low-density amorphous InGaZnO4 (4.75 g/cm³), In atom (with a share of the trapped electrons; neighbours O at 2.28 and 2.30 Å; nearest metal Zn at 3.39 Å; 3.65 Å from the defect) at an O vacancy holding one H (charge -1; as H on metal; the missing O was bonded to 2 In and 1 Ga; nearest metals Ga at 1.6 Å, In at 2.3 Å, Ga at 3.3 Å, In at 3.6 Å and In at 3.7 Å); r2SCAN meta-GGA (remark: a learned potential made the glass; metals trap two of the electrons, and in HSE06 such forms are almost never as stable as charge +1); increase in s-electron count within the atomic sphere relative to the same atom without the defect 0.44
interstitial hydrogen in amorphous indium gallium zinc oxide (In:Ga:Zn = 1:3:6), model 6 (154 atoms/cell); HSE06 (relaxed in HSE06) + transition-state theory with r2SCAN prefactors (remark: a learned potential made the glass; the activation energy is too high, to judge by measurements); activation energy of the defect diffusion coefficient, charge +1, 100–400 °C 0.93 eV; log D_0 (base 10, D_0 in cm²/s) from the Arrhenius relation D = D_0 exp(-E_a/kT), q = +1, 100 to 400 °C -1.5